| Formula | Space group | Functional | Band gap Eg including spin-orbit coupling (r2SCAN) [eV] | experiment |
|---|---|---|---|---|
| tetragonal RbKGa₂F₈ | I4̄ | r2SCAN + spin-orbit coupling | 6.70 | - |
| tetragonal Sr₅Au₂O₈ | I4/mmm | r2SCAN + spin-orbit coupling | 1.71 | - |
| triclinic C₁₄H₁₉N | P1̄ | r2SCAN + spin-orbit coupling | 3.74 | - |
| orthorhombic La₂Te₃ | Pnma | r2SCAN + spin-orbit coupling | 0.25 | La2Te3 (I-43d): band gap 1.4 eV |
| monoclinic Hg₂OI | C2/c | r2SCAN + spin-orbit coupling | 1.07 | - |
| tetragonal Sr₃In₂O₅F₂ | I4/mmm | r2SCAN + spin-orbit coupling | 2.39 | - |
| C14H13BN6ORuS | P-1 | r2SCAN + spin-orbit coupling | 2.67 | - |
| monoclinic Tl₂AgTaS₄ | P2₁/c | r2SCAN + spin-orbit coupling | 2.20 | - |
| monoclinic LiLaP₄O₁₂ | C2/c | r2SCAN + spin-orbit coupling | 6.13 | - |
| CaBi2O5 | C2/c | r2SCAN + spin-orbit coupling | 0.14 | - |
| orthorhombic BaSrZnO₃ | Cmcm | r2SCAN + spin-orbit coupling | 2.81 | - |
| monoclinic KZnUN₃ | P2₁/m | r2SCAN + spin-orbit coupling | 1.06 | - |